DFT results

compound & space group & case & functional & result \\
\hline
Sc2Pt2Al & Immm & on the lattice of Sc2Co2Al & DFT-PBEsol & Debye temperature from elastic constants 316.7 K \\
MgMnPd$_2$ & R-3m, #166 & - & DFT (r2SCAN) & density of electronic states g(E) within roughly 0.4 eV on either side of the Fermi level 0.400 states/eV per atom; maximum local spin moment 4.157 μ_B \\